Simulation summary

At the r2SCAN meta-GGA level, Y$_3$Sc$_2$AlN$_6$ [Pmm2] shows a CBM effective mass of 0.28 mₑ.